Calculated properties

Within DFT-r2SCAN, the SnGe4C (11-20) surface (P3m1, no. 156) (3.9 Å slab) is found to have a density of states N(E) averaged over approximately EF ± 0.2 eV of 0.701 states/eV per atom.